crystal & space group & system & functional & volume per atom [A^3/atom] \\
\hline
PtAs2O6 & P-31m & - & WC & 10.8 \\
K4CuAlF8 & C2/m & -3% (001) biaxial strain & PBEsol & 15.1 \\
Co3Cu4Al & P3m1 & - & PBEsol & 11.4 \\
ordered Hf0.75Zr0.25O2 & Pmm2 & +2.4% (100) biaxial strain & PBE & 11.6 \\